| crystal | space group | theory | ħω_p [eV] | r.m.s. Fermi speed [×10⁵ m/s] | electrical resistivity times electron MFP [×10⁻¹⁶ Ω m²] | ħω_p,min [eV] | maximum Drude plasma frequency [eV] | ρλ product along the best axis [×10⁻¹⁶ Ω m²] |
|---|---|---|---|---|---|---|---|---|
| FeRh2IrO8 | Cmmm | r2SCAN+U | 1.56 | 1.54 | 34.3 | 1.00 | 1.96 | 24.4 |